Simulation summary

With r²SCAN with HSE06 band edges, we obtain for a gallium vacancy defect in Cu2GaBS4 (space group I-4, No. 82) (remark: further charges may be stable) a N_unpaired (q = -1) of 2, a N_unpaired (q = -2) of 1 and a N_unpaired (q = -3) of 0.00.
With r²SCAN with HSE06 band edges, we obtain for oxygen-site chlorine in scheelite-type RbIO4 a N_unpaired (q = +1) of 0.00, a N_unpaired (q = 0) of 1 and a N_unpaired (q = -1) of 0.00.
Calculations on barium-site lanthanum in BaZn2(AsO4)2 (space group P21/c, No. 14) with r²SCAN with HSE06 band edges yield a N_unpaired (q = +1) of 0.00, a N_unpaired (q = 0) of 1 and a N_unpaired (q = -1) of 0.00.
With r²SCAN with HSE06 band edges, we obtain for a sulfur self-interstitial in mercury beryllium sulfide (HgBeS2) (space group I-42d, No. 122) a N_unpaired (q = +2) of 0.00, a N_unpaired (q = +1) of 1 and a N_unpaired (q = 0) of 0.00.